First-principles data

## LaY2AlO6 (No. 146), bismuth replacing yttrium (site 1 of 2), site fraction 1/6
r²SCAN results
substitutional energy: 6.7 eV

## rutile manganese(II) fluoride (No. 136), iron replacing manganese, site fraction 1/8
r2SCAN+rVV10 results
remark: doubtful: it includes the strain energy of another functional's geometry
substitutional energy: 1.7 eV